Computed values

- Li$_{2}$Mg$_{2}$TlGaO$_{6}$ (C2), +1.5% (001) biaxial strain: PBEsol lowest zone-center optical phonon frequency (negative if imaginary) 123.0 cm^-1, ⟨ε$_{∞}$⟩ 4.515, directionally averaged long-wavelength refractive index 2.125
- yttrium oxide (Y$_{2}$O$_{3}$) (P6$_{3}$/mmc): PBEsol lowest zone-center optical phonon frequency (negative if imaginary) -47.91 cm^-1
- RuPtAgAl intermetallic (F$\bar{4}$3m): SevenNet-l3i5 (machine-learned potential) lowest zone-center optical phonon frequency (negative if imaginary) 140.5 cm^-1
- scandium bismuth oxide (ScBiO$_{4}$) (Cmmm): r2SCAN lowest zone-center optical phonon frequency (negative if imaginary) 104.0 cm^-1, lattice thermal conductivity at room temperature, averaged over x, y and z 23.02 W/m-K, isotropic average of the lattice thermal conductivity tensor at room temperature in the absence of isotopic disorder 23.04 W/m-K